DFT results

r2SCAN on r2SCAN+rVV10 geometries run on Wulff-shaped particle of brookite (Pbca) TiO2, bare, from bulk and surface energies alone (remark: the same calculation in r2SCAN+rVV10 missed its lab check; probably wrong, as the bulk phases come out in the wrong order) finished: equivalent sphere diameter above which it is more stable than the rutile (P42/mnm) phase (at that phase's density) = 5.2 nm